DFT (PBEsol) gives NiTi in P4/nmm, tetragonal (+1% biaxial strain in the (001) plane) a strain perpendicular to the (001) plane of -0.929 %. PET-MAD-S 1.6+D3(BJ) (machine-learned potential) gives MoWSe<sub>4</sub> in P-6m2, hexagonal (+1.2% biaxial strain in the (0001) plane) an average volume per atom of 21.2 A^3/atom. DFT (PBE) predicts that Na<sub>2</sub>SO in P31m, trigonal (+1% biaxial strain in the (0001) plane) has a calculated band gap of 1.07 eV. DFT (PBE) predicts that MoCrN<sub>2</sub> in Pmm2, orthorhombic has a D<sub>calc</sub> of 7.943 g/cm^3, a nearest-neighbor distance averaged over all atoms of 2.099 Å, an a-axis length of 2.733 Å, a b-axis lattice constant of 2.796 Å, a lattice parameter c of 4.814 Å and a ⟨d<sub>NN</sub>⟩ (Cr site, 6-fold coordination) of 2.088 Å. vdW-DF2 gives Bi<sub>3</sub>LaO<sub>8</sub> in Cm, monoclinic (+3% biaxial strain in the (100) plane) a calculated lowest direct bandgap of 1.098 eV. PBE+D3(BJ) predicts that MoW<sub>3</sub>S<sub>3</sub>Se<sub>5</sub> in Cm, monoclinic (+1.6% biaxial strain in the (100) plane) has a maximum first-shell S–neighbour separation r<sub>max</sub> of 2.429 Å and a strain perpendicular to the (100) plane of -0.579 %. As measured, ThB6 (Pm-3m) has a = 4.112 Å (cubic) and a density of 6.99 g/cm³ (298 K). DFT (r2SCAN) gives ThB6 in Pm-3m an a-axis length of 4.108 Å, a D<sub>calc</sub> of 7.110 g/cm^3, a nearest-neighbor distance averaged over all atoms of 1.823 Å, a minimum first-shell coordination distance d<sub>min</sub> of B of 1.624 Å and a maximum first-shell B–neighbour separation r<sub>max</sub> of 1.757 Å. PET-MAD-S 1.6 (machine-learned potential) gives baddeleyite-type TaNO (-4.5% biaxial strain in the (001) plane) an energy relative to the unstrained structure of 84.13 meV atom⁻¹ and a mean in-plane stress σ<sub>∥</sub> (positive = tensile) of -29.01 GPa.